With r²SCAN on HSE06 geometries, we obtain for As on N's site next to Ca on Ga's site in wurtzite GaN (P63mc) (charge 0, spin 1/2, about C3v symmetry, nucleus: N with 4 Ga at 1.94 to 1.97 Å, 3.18 Å from the atom with the most spin, mean of 3 alike) a quadrupolar coupling constant C<sub>Q</sub> for nitrogen-14 of 0.50 MHz and a net unpaired spin inside the atomic Voronoi polyhedron of 0.063 electrons.
With r²SCAN on HSE06 geometries, we obtain for a pair made of a Sc-for-Al substitution and a native N interstitial (Sc<sub>Al</sub>–N<sub>i</sub>) in AlN (charge +1, spin 1, about Cs symmetry, nucleus: N with 4 Al at 1.84 to 1.91 Å, 2.72 Å from the atom with the most spin, mean of 2 alike) a quadrupolar coupling constant C<sub>Q</sub> for nitrogen-14 of -0.55 MHz and a net unpaired spin inside the atomic Voronoi polyhedron of 0.032 electrons.